* PtTe4Cl [C2/m, No. 12]: r2SCAN+rVV10 average volume of platinum atoms by Bader partitioning 21.1 Å³, average volume of tellurium atoms by Bader partitioning 30.6 Å³, average volume of chlorine atoms by Bader partitioning 29.3 Å³
* Zn3Al24O40 [Cm, No. 8]: DFT (r2SCAN) DOS(E_F) 0.14 per eV per atom
* Sc6PtBi2 [P-62m]: DFT (r2SCAN) G-modulus 39.5 GPa, modulus of elasticity in tension 101 GPa, transverse contraction ratio 0.28, calculated density 6.94 g/cm^3, bulk modulus (K) 75.1 GPa, A_U 0.26
* MgRh2Zn [Fm-3m, No. 225]: DFT (r2SCAN) G-modulus 73.1 GPa, modulus of elasticity in tension 190 GPa, transverse contraction ratio 0.30, calculated density 8.80 g/cm^3, bulk modulus (K) 160 GPa, A_U 0.52
* Hf2GaSi [P21/m, No. 11]: DFT (r2SCAN) K_0 145 GPa
* WMoRhPt [Pmmm, No. 47]: DFT (r2SCAN) interband imaginary permittivity ε″ at 3 eV 27, interband imaginary permittivity ε″ at 5 eV 13
* C8H7ClO [P212121, No. 19]: r2SCAN + spin-orbit coupling electronic band gap at the r2SCAN+SOC level 3.00 eV
* BiPdSe [P3m1]: DFT (r2SCAN) EFG tensor eigenvalue V_zz for Bi 33.4 ×10²¹ V/m², EFG asymmetry (Bi) 0.00, unsigned quadrupole coupling constant (QCC) of Bi 341 MHz, highest ν_NQR(Bi) 56.8 MHz, EFG tensor eigenvalue V_zz for Se 7.27 ×10²¹ V/m², EFG asymmetry (Se) 0.00
* BaMg2Si2O7 [C2/c, No. 15]: hybrid DFT (HSE06) calculated band gap E_g 6.47 eV
* YPt4Ga [Cmcm, No. 63]: DFT (r2SCAN) interband imaginary permittivity ε″ at 0.5 eV 56, interband imaginary permittivity ε″ at 0.75 eV 53, interband imaginary permittivity ε″ at 1 eV 42, interband imaginary permittivity ε″ at 1.25 eV 44, interband imaginary permittivity ε″ at 1.5 eV 33, interband imaginary permittivity ε″ at 2 eV 27
* Rb2KTbF6 [P21/c]: r2SCAN shifted to the HSE06 gap long-wavelength limit of the optical refractive index n_∞ 1.42, high-frequency dielectric constant ε_∞ 2.01, refractive index n (λ = 589 nm) 1.43, long-wavelength birefringence 0.003, optical anisotropy Δn (589 nm) 0.003, Abbe number (ν_d) 97
* MnV2O4 [P1]: r2SCAN+U ΔH_f -2.38 eV per atom